Calculated properties

Calculations on the transition state of the gas-phase oxidative addition Rh(Me-amd)(CO) + HF → RhH(Me-amd)F(CO) (singlet path; Me-amd: N,N'-dimethylacetamidinate) with ωB97X-D3(BJ) yield a bond-breaking F···H distance of 1.38 angstrom, a Mayer bond index of the breaking F···H bond of 0.32, a Rh···F separation in the nascent bond of 2.07 angstrom, a Mayer bond order between the bond-forming Rh and F atoms of 0.40, a Rh···H separation in the nascent bond of 1.55 angstrom and a Mayer bond order between the bond-forming Rh and H atoms of 0.70.